First-principles data

The (20-1) surface of monoclinic Zr2NiGe2 (C2/m, #12) (ISPIN = 1) was studied in r2SCAN, where its surface energy per unit area equals 1.6 J/m2.